DFT results

* ordered GeSe0.75S0.25 in Pc, no. 7: DFT-LDA formation energy -0.3 eV/atom
* InAl3O6 in Cm, -1.6% biaxial strain in the (001) plane: DFT (PBEsol) (remark: doubtful) hole eff. mass (directional harmonic avg.) 2.392 mₑ
* B2 TlCl: SCAN formation energy -1.1 eV/atom; vs lab value: formation enthalpy -1.062 eV/atom (298 K)
* LaRhGa3 in I4mm, no. 107: rSCAN (remark: doubtful: it includes the strain energy of another functional's geometry) formation energy -0.8 eV/atom